| Crystal | Space group | System | Method | Result |
|---|---|---|---|---|
| PtCo<sub>3</sub>GeSi<sub>3</sub> | R3 | +0.75% biaxial strain in the (11-20) plane | PET-OMat-S (machine-learned potential) | strain energy per atom 1.163 meV/atom; mean in-plane normal stress in the tension-positive convention 2.087 GPa |
| Ge2Sb2S5 | Cm | - | PET-OMat-S (machine-learned potential) | formation energy per atom -0.21 eV atom⁻¹ |